Within PBEsol on HSE06 geometries, Hf substituting for Si neighboring Si on the N site (Hf(Si)–Si(N)) in β-Si₃N₄ (charge 0, spin 1/2, on the N site with 3 Si at a mean 1.74 Å, about C1 symmetry, nucleus: Si with 4 N at 1.71 to 1.76 Å, 3.49 Å from the atom with the most spin) (remark: the isotropic part lacks core polarization) is found to have an isotropic HFCC of ²⁹Si of -12.0 MHz and a ²⁹Si anisotropic hyperfine parameter b (with A∥ = a + 2b) of -0.27 MHz.